Calculated properties

With DFT (LDA), we obtain for CaMgPt2Al (I-4m2) (remark: doubtful: it includes the strain energy of another functional's geometry) a formation energy per atom of -0.9 eV atom⁻¹. With r²SCAN+D3(BJ), we obtain for HfGe₅N₈ (I4̄) a formation energy per atom of -0.4 eV atom⁻¹. Calculations on Rh₃Al₅ (P6̄m2) with DFT-PBEsol yield a formation energy per atom of -0.6 eV atom⁻¹. Calculations on Hf2ZrVN4 (P3m1) with DFT-PBEsol yield a formation energy per atom of -1.6 eV atom⁻¹. With DFT-r2SCAN, we obtain for Rb₂CdF₆ (Fm3̄m) a formation energy per atom of -2.1 eV atom⁻¹. Calculations on MgAu₂GeS₂Se₂ (C2) with DFT-PBEsol yield a formation energy per atom of -0.4 eV atom⁻¹. Calculations on SnB₂Se₄ (I422) with DFT-r2SCAN yield a formation energy per atom of -0.2 eV atom⁻¹. With DFT-PBEsol, we obtain for Sr₂Ni₂In₅Sn (C2) a formation energy per atom of -0.4 eV atom⁻¹.